DFT-r2SCAN run on Sc4As3Te (Cmmm) finished: vibrational free energy (50 K) = 32 meV/atom, vibrational free energy (100 K) = 29 meV/atom, vibrational free energy (200 K) = 12 meV/atom, vibrational free energy (298 K) = -17 meV/atom, vibrational free energy (600 K) = -146 meV/atom, vibrational free energy (1000 K) = -376 meV/atom
DFT-r2SCAN run on Rb6Si2O7 (P21/c) finished: rms displacement at 298 K (Rb, a) = 0.127 Å, rms displacement at 298 K (Rb, b) = 0.124 Å, rms displacement at 298 K (Rb, c) = 0.133 Å, rms displacement at 298 K (Si, a) = 0.096 Å, rms displacement at 298 K (Si, b) = 0.086 Å, rms displacement at 298 K (Si, c) = 0.094 Å
DFT-r2SCAN run on TaNbC2 (P4/mmm) finished: resistivity at 300 K (a) = 22 μΩ cm, resistivity at 300 K (c) = 21 μΩ cm
r2SCAN+rVV10 run on BiO(NO3) (Pcca) finished: rms displacement at 298 K (O, a) = 0.141 Å, rms displacement at 298 K (O, b) = 0.139 Å, rms displacement at 298 K (O, c) = 0.144 Å